Compound, Symmetry, Case, Theory, Remark, Result
a-Al2O3 functionalized with OH at 7.2 groups/nm², -, "surface O atom (bonded to H and Al, and to Hf of the adsorbate; donating an H bond to N; 0.5 Å below the adsorbate-free surface's top heavy atom) beside intact adsorbed Hf(NEt2)4, coverage 0.45 per nm²", PBEsol ΔSCF on r²SCAN+rVV10 geometries, "its lab check passed, but had no case like this; one small patch, and a learned potential made the glass; the surface is metastable, as it has a lower form; at best metastable, as a reacted form is lower", "O 1s binding energy (referenced to the vacuum level of the adsorbate-free surface, calibrated to one measured line) 535.86 eV; binding energy offset of the oxygen 1s photoemission peak from the substrate's own peak -0.18 eV"
aqueous cleavage of the In-O bond of [In(OH)3-OSi(OH)3]⁻ (a cluster model of a silicate of In) by H2O2 (keeping its O-O bond), -, "3 further explicit waters, etchant at 1 mol/L, a path on which the metal first binds the new group", LC-ωPBE-D3(BJ)/SMD//B3LYP-D4, "this method missed its lab check; includes the metal's uptake of water; the metal may hold too few waters; forms with a further bridge, which can be much lower, were left out", Gibbs free energy of the product complex relative to the separated reactants at 25 °C 12.8 kJ mol⁻¹
individual Na atom on the (111) surface of Pd, -, -, DFT-PBEsol, the same calculation in r2SCAN+rVV10 missed its lab check on barriers, adatom migration barrier for hopping in the most favorable direction 0.019 eV
bare Al(111) facet, -, "reaction TiCl3* → TiCl2* + Cl* (further dissociation; following TiCl4 → TiCl3* + Cl*; the grafted Ti is bonded to three Al of the surface), 1.10 nm² cell", rev-vdW-DF2//r²SCAN+rVV10, not checked against measurements; a lower path may exist, activation barrier relative to the start of the reaction pathway 0.52 eV; energy barrier of the reverse step 0.00 eV
C, "Fd-3m, #227", "substitutional Au, net spin 2 μB at charge +1 and 3 μB at charge 0", DFT (r2SCAN), the spin is unsure; such values missed their lab check, emission linewidth at 0 K for electron capture by the +1 charge state 0.16 eV
m-ZrO2, -, "Hf substituting for Zr paired with an interstitial F atom, charge -1, atom: F with 3 Zr at 2.18 to 2.44 Å and 6 O at 2.28 to 2.63 Å, part of the defect", HSE06 ΔSCF on r²SCAN geometries, "such values missed their lab check, which had only other elements", F 1s core-level shift with respect to F_O in the +1 charge state -2.02 eV
a-SiO2 with 4.1 F/nm², -, "ligand transfer F* + Ga(NMe2)3 → NMe2* + GaF(NMe2)2, which hands NMe2 to a top Si atom (originally bonded to 3 O and 1 F), 1.45 nm² cell", HSE06-D3(BJ)//r²SCAN+rVV10, "r2SCAN+rVV10 missed its lab check on barriers; a lower path may exist; one patch of a glass that a learned potential made; the saddle may be that of another motion; the surface is metastable, as it has a lower form", activation barrier relative to the adsorbed state 0.62 eV; ΔE_TS (relative to the separated reactants) -0.19 eV; reverse barrier (from the adsorbed state) 1.00 eV
"SiBr3N(CH3)2/HfSi(210) (Si termination, lattice parameters b < c < a)", -, -, rev-vdW-DF2, -, shortest Br–Hf bond length between adsorbate and surface 2.85 Å; internal C-N bond length of the adsorbate 1.46 Å; internal N-Si bond length of the adsorbate 1.70 Å; longest silicon-bromine bond length in the adsorbate 2.29 Å
Cu2O, Pn-3m, "Cl on O's site, net spin 1 μB at charge 0 and 0 μB at charge -1, in a metastable form at charge -1", DFT (r2SCAN), it has rearranged away from the named sites; one charge is never the lowest (negative U); this method missed its lab check, (0/−1) acceptor level above the valence band 0.65 eV; (0/−1) acceptor level below the conduction band 0.14 eV
bulk SiGe (F-43m) in which Se substitutes for 6.25% of the Ge (N_Se = 1.5×10²¹ cm⁻³), -, "ordered alloy, periodic array of neutral dopants, at the undoped r2SCAN lattice, no spin-orbit coupling", HSE06 on r²SCAN geometries, not checked against measurements; its carriers are neither clearly free nor bound, conduction valley offset ΔE_L from the band edge (undoped host) 0.426 eV
MoCl4 adsorbed on Mo(321) with a precoverage of 7.2 CH3 nm⁻², -, 1.11 nm² cell, optB88-vdW//rev-vdW-DF2, "the same calculation in rev-vdW-DF2 missed its lab check on clean surfaces; the layer rearranges into a higher form than its reference, and a lower one may exist; an adsorbed state may be short-lived; it may split as it lands; the search may have missed a lower arrangement of the layer", change in adsorption energy relative to the clean surface (positive = weaker binding) 2.85 eV
HfZrO4, "Pc, #7", "W substituting for Hf paired with an interstitial H atom, polar orthorhombic phase, Hf and Zr in alternate (001) planes, charge -1, spin 1, about C1 symmetry, nucleus: Hf with 7 O at 2.04 to 2.28 Å, 3.34 Å from the atom with the most spin", hybrid DFT (HSE06), hardly checked against measurements for such a metal; the isotropic part lacks core polarization, ¹⁷⁷Hf principal hyperfine coupling constant (smallest in magnitude) 3.87 MHz; principal component of A(¹⁷⁷Hf) with the second-largest magnitude 4.28 MHz; hafnium-177 hyperfine interaction tensor eigenvalue farthest from zero 4.92 MHz
tin at a Σ3 (112)[1-10] symmetrical tilt grain boundary in face-centered cubic iridium, -, "substituting for Ir, 2.76 solute atoms per nm²", PBEsol + Landauer transport, the same calculation in r2SCAN missed its lab check on pure metals' clean boundaries; may not be converged, "ΔRA relative to the clean boundary 0.146 fΩ m²; RA 0.708 fΩ m²; ⟨R⟩, average electron reflection probability 58.7 %; G/A (Landauer) 0.8284 ×10¹⁵ S/m²"
the reaction SiH4* → SiH3* + H* on Si-terminated tetragonal WSi2(112) precovered with 8.0 Cl per nm², -, 1.24 nm² cell, rev-vdW-DF2, the layer has a lower arrangement that the search missed; the surface itself rearranges; counts from the reactant's rearranged layer; may include a further rebuilding of the surface, length of the breaking Si-H bond in the transition state 1.93 Å; magnitude of the imaginary frequency at the transition state in the rigid-slab approximation 1050 cm⁻¹; net Bader charge of the adsorbate at the transition state -0.25 e; ZPVE correction to the forward barrier height -0.05 eV
clean GaAs(110) surface after uptake of 17.7 O atoms/nm², -, "reaction 1/2 O2(g) → O(surface), 1.35 nm² cell", HSE06//r²SCAN+rVV10, "r2SCAN+rVV10 missed its lab check on metals; a rebuilt layer, which a real surface needn't reach", mean reaction energy between zero coverage and this coverage -2.26 eV; interval-averaged reaction energy (coverage from 13.3/nm² to the current coverage) -1.98 eV
RhF6* → RhF5* + F* on Rh(111) precovered with 6.0 CH3/nm², -, 1.01 nm² cell, rev-vdW-DF2, this method missed its lab check on clean surfaces' barriers; the search may have missed a lower arrangement of the layer; any barrier to entering the layer is left out, E_TS − E(gas-phase reactant) -4.30 eV